Simulation summary

LDA predicts that α-Ti (applied [11-20]–[1-100] shear of +4.5%) has a DOS within ~0.2 eV of EF of 1.188 states/eV per atom, a mean Fermi velocity ⟨vF⟩ of 2.680 10⁵ m/s, a strain energy of 4.168 meV atom⁻¹ and a shearing stress (τ) of 1.421 GPa.

PET-OMAD-S (machine-learned potential) predicts that Ga2SSe2 (Imm2) has a VRH shear modulus G of 20.02 GPa, a Young's modulus (Voigt–Reuss–Hill average) of 49.18 GPa, a VRH Poisson's ratio of 0.228, a polycrystalline longitudinal elastic wave velocity vl of 3.493 km s⁻¹, a S-wave velocity of the polycrystalline material of 2.073 km s⁻¹ and a θD from the mean sound velocity of 238.7 K.

AM05 gives BaSrSi (F-43m) a mean atomic volume of 39 A^3/atom.

r²SCAN predicts that CuInO₂ (Pna2₁) has a calculated E_gap of 0.3 eV.

r2SCAN+D4 predicts that Rb2Ra2O3 (C2/m) has a mean atomic volume of 27 A^3/atom.

r²SCAN predicts that ZrPbO₄ (I4₁/a) has a calculated direct gap Eg,dir of 2.044 eV.

GGA-PBEsol predicts that TaPd (P4/mmm) has a mean atomic volume of 16 A^3/atom.

HSE predicts that Au2Zn4GeSi (P-6m2) has a formation energy per atom of 0.2 eV/atom.